Calculated properties

r2SCAN meta-GGA predicts that LaBrClI (Pm) (3 + 3 superlattice) has an atomic volume of 32.4 Å³/atom.
DD-RSH-CAM gives PbSrH$_{2}$O$_{2}$ClBr (P3m1) (2 + 2 superlattice) a computed bandgap energy of 5.02 eV.